Computed values

[r2SCAN+rVV10+SOC] tetragonal As₅Cu₆Sr₂ (No. 139), (101) surface plane, 4.1 Å film: density of states within about 0.2 eV of the Fermi level = 0.246 states/eV per atom
[GGA-PBEsol] La3IrPd2Sn3 (P-62m), (10-10) surface, 13.1 Å film: density of states within about 0.2 eV of the Fermi level = 0.529 states/eV per atom
[GGA-PBEsol] RuSn4 (Ccce), (110) surface, 10.9 Å film: density of states within about 0.2 eV of the Fermi level = 0.552 states/eV per atom
[HSE] monoclinic Fe₂NbTe₃ (No. 11), free-standing 2D crystal, 2 layers: density of states within about 0.2 eV of the Fermi level = 0.154 states/eV per atom, spin polarisation near the Fermi level = -30.34 %, largest spin moment on one atom = 3.160 μB
[vdW-DF3-opt1] Heusler InPd₂Sc (No. 225), (110) surface plane, 9.2 Å film: density of states within about 0.2 eV of the Fermi level = 0.502 states/eV per atom
[LDA] rhombohedral Ir₄Ru (No. 166), (101̄1) surface plane, 4.7 Å film: density of states within about 0.2 eV of the Fermi level = 1.461 states/eV per atom
[MS-B86bl] Ca2YZn3, (110) film, about 8 Å thick: density of states within about 0.2 eV of the Fermi level = 0.969 states/eV per atom
[GGA-PBEsol] SrMgLaIn (F-43m), (110) surface, 11.2 Å film: density of states within about 0.2 eV of the Fermi level = 0.881 states/eV per atom
[HISS] YHfNi2Al4 (Amm2): density of states within about 0.2 eV of the Fermi level = 0.198 states/eV per atom
[r²SCAN] monoclinic Cs₄O₄Pt (No. 12): density of states within about 0.2 eV of the Fermi level = 1.166 states/eV per atom
[r2SCAN+SOC] cubic In₂IrRh (No. 225), (110) surface plane, 4.5 Å film (remark: doubtful): density of states within about 0.2 eV of the Fermi level = 0.823 states/eV per atom
[HSEsol] tetragonal Au₂Y (No. 139), (001) surface plane, 8.9 Å film: density of states within about 0.2 eV of the Fermi level = 0.682 states/eV per atom